{"compound": "La2Ni3PtGe4", "space_group": "C222", "system": "Al substituting for Ge (site 1 of 3), 1 in 12", "method": "SOGGA", "density of states within about 0.4 eV of the Fermi level [states/eV per atom]": 0.629}
{"compound": "Heusler MnCo2Si", "system": "germanium-on-manganese substitution (Ge(Mn)), on 1 of 8 sublattice sites", "method": "MS-B86bl", "density of states within about 0.4 eV of the Fermi level [states/eV per atom]": 0.290, "spin polarisation near the Fermi level [%]": 94.39, "net spin moment of the cell [μB]": 37, "largest spin moment on one atom [μB]": 3.122}
{"compound": "KRuPb2O6", "space_group": "P21/c", "method": "DFT-PBEsol", "density of states within about 0.4 eV of the Fermi level [states/eV per atom]": 0.386, "spin polarisation near the Fermi level [%]": 26.00, "shear modulus (Hill average) [GPa]": 27.93, "Young's modulus (Hill average) [GPa]": 73.19, "largest spin moment on one atom [μB]": 0.645, "Poisson's ratio (Hill average)": 0.310}
{"compound": "ZrTi2Nb2N5", "space_group": "I4mm", "system": "arsenic-on-nitrogen substitution (As(N)) (next to 5 Ti and 1 Zr), on 1 of 25 sublattice sites", "method": "optPBE-vdW", "density of states within about 0.4 eV of the Fermi level [states/eV per atom]": 0.370}
{"compound": "Ta2Mo3CrC6", "space_group": "P3m1", "system": "neutral molybdenum vacancy defect (Vac(Mo)) (site 2 of 3), calculated in a cell of 48 atoms", "method": "DFT-r2SCAN", "density of states within about 0.4 eV of the Fermi level [states/eV per atom]": 0.448}
{"compound": "tungsten diarsenide", "space_group": "C2/m", "system": "selenium-on-tungsten substitution (Se(W)), on 1 of 12 sublattice sites", "method": "DFT-PBEsol", "density of states within about 0.4 eV of the Fermi level [states/eV per atom]": 0.396}
{"compound": "CrWN2", "space_group": "Cm", "system": "Fe substituting for Cr, 1 in 8", "method": "SOGGA", "density of states within about 0.4 eV of the Fermi level [states/eV per atom]": 0.471, "net spin moment of the cell [μB]": 0.025, "largest spin moment on one atom [μB]": 2.569}
{"compound": "PdNiCuSn", "space_group": "Pmmm", "system": "silver-on-palladium substitution (Ag(Pd)), dopant: Ag, 12.5%", "method": "DFT-r2SCAN", "density of states within about 0.4 eV of the Fermi level [states/eV per atom]": 0.431}
{"compound": "Zr4N3", "space_group": "P-1", "method": "WC", "density of states within about 0.4 eV of the Fermi level [states/eV per atom]": 0.379}
{"compound": "Mg4Al7Ge", "space_group": "C2", "system": "far pair", "method": "r2SCAN-L", "density of states within about 0.4 eV of the Fermi level [states/eV per atom]": 0.422}
{"compound": "V3Cr5", "space_group": "P4/mmm", "system": "neutral Cr vacancy (next to 9 Cr and 5 V), 32-atom cell", "method": "MS-PBEl", "density of states within about 0.4 eV of the Fermi level [states/eV per atom]": 0.839}
{"compound": "Sc3ZnAl3Si2", "space_group": "P-62m", "system": "gold-on-zinc substitution (Au(Zn)), dopant: Au, 16.7%", "method": "r2SCAN+SOC", "density of states within about 0.4 eV of the Fermi level [states/eV per atom]": 0.454}
{"compound": "IrCuAl2", "space_group": "Cmme", "method": "MS-B86bl", "density of states within about 0.4 eV of the Fermi level [states/eV per atom]": 0.086}
{"compound": "Hf3B2Bi", "space_group": "P63/mmc", "system": "neutral Hf vacancy (6-fold site), 36-atom cell", "method": "r2SCAN+SOC", "density of states within about 0.4 eV of the Fermi level [states/eV per atom]": 0.434}
{"compound": "Mg9In4", "space_group": "I4/m", "system": "neutral indium vacancy defect (Vac(In)), calculated in a cell of 39 atoms", "method": "DFT-PBEsol", "density of states within about 0.4 eV of the Fermi level [states/eV per atom]": 0.406}
{"compound": "PdIn6", "space_group": "P4/mmm", "method": "r2SCAN+SOC", "density of states within about 0.4 eV of the Fermi level [states/eV per atom]": 0.430}